Computed values

We ran PET-MAD-S 1.6 (machine-learned potential) on YScAlN3 (space group P3m1) and found that its single-crystal elastic constant C44 is 128.8 GPa, its ν_H is 0.236, its isotropic aggregate V_P is 8.415 km s⁻¹, its transverse sound velocity v_t of the polycrystalline aggregate is 4.947 km s⁻¹ and its θ_D from elastic constants is 726.1 K.
We ran LDA on In3As2Sb (space group I-4m2) and found that its single-crystal elastic constant C44 is 33.89 GPa, its ν_H is 0.300, its empirical-model Hv is 3.897 GPa, its isotropic aggregate V_P is 3.931 km s⁻¹, its transverse sound velocity v_t of the polycrystalline aggregate is 2.099 km s⁻¹ and its θ_D from elastic constants is 226.9 K.
When otavite (CdCO3) (space group R-3c) is calculated with PET-OMAD-S (machine-learned potential), the single-crystal elastic constant C44 is 35.90 GPa, the ν_H is 0.341, the isotropic aggregate V_P is 5.431 km s⁻¹, the transverse sound velocity v_t of the polycrystalline aggregate is 2.667 km s⁻¹ and the θ_D from elastic constants is 395.8 K.
When CuAuSn (space group I4/mmm) is calculated with PET-OMAD-S (machine-learned potential), the single-crystal elastic constant C44 is 30.17 GPa, the ν_H is 0.367, the isotropic aggregate V_P is 3.461 km s⁻¹, the transverse sound velocity v_t of the polycrystalline aggregate is 1.588 km s⁻¹ and the θ_D from elastic constants is 204.5 K.